Task: estimate the r2SCAN meta-GGA result for Co2 Ni1 Ti3 in C2/c.
Answer: average volume per atom 13.2 Å³/atom

Q: What does HSE06 hybrid DFT give for Cd1 Pb4 Te5 in Immm?
A: The theoretical band-gap energy is 0.52 eV.

Task: estimate the DFT (PBEsol) result for Ag2 S1 Te2 in C2/m.
Answer: bulk modulus B_0 56 GPa

Q: What does DFT (PBEsol) give for As1 N1 O1 Th2 in P2/m?
A: The enthalpy of formation is -2.32 eV per atom.

Q: What does GFN1-xTB (tight binding) give for neutral interstitial oxygen (O_i) in WC-type ZrSe (cell size N_atoms = 54)?
A: The density of states within about 0.4 eV of the Fermi energy is 2.890 states/eV per atom.

Task: estimate the LAK result for MgHg2SeTe2 in Cm (remark: doubtful: it includes the strain energy of another functional's geometry).
Answer: enthalpy of formation -0.36 eV per atom

Q: What does SevenNet-l3i5 (machine-learned potential) give for Bi1 Ca2 La1 O6 in R-3?
A: The G_VRH is 52.01 GPa, the modulus of elasticity (Hill average) is 132.8 GPa, the elastic constant C11 is 186.4 GPa, the elastic constant C12 is 82.40 GPa, the elastic constant C13 is 55.55 GPa and the elastic constant C33 is 147.3 GPa.

Q: What does GFN1-xTB (tight binding) give for a neutral silicon-site vacancy (V_Si) (site 9 of 15) in ordered Sn0.0625Si0.9375 in P3m1 (cell size N_atoms = 64)?
A: The density of states within about 0.4 eV of the Fermi energy is 0.159 states/eV per atom.

Q: What does DFT-LDA give for the (11-20) surface plane of Co1 Cu1 Sn4 in R-3m (t_film = 4.4 Å)?
A: The density of states within about 0.2 eV of the Fermi energy is 0.790 states/eV per atom.

Q: What does HSE06 hybrid DFT give for neutral interstitial boron (B_i) in Au3 Ca2 Sn1 Zn4 in P-4m2 (cell size N_atoms = 30)?
A: The density of states within about 0.4 eV of the Fermi energy is 0.331 states/eV per atom.

Q: What does DFT (PBEsol) give for Au2 Ba1 La1 Zn2 in P-3m1?
A: The bulk modulus B_0 is 57 GPa.

Task: estimate the HSE06 hybrid DFT result for a neutral silicon interstitial (Si_i) in ordered Ge0.75Si0.25 in I-42d (cell size N_atoms = 64).
Answer: theoretical largest E_g near the Fermi energy 0.796 eV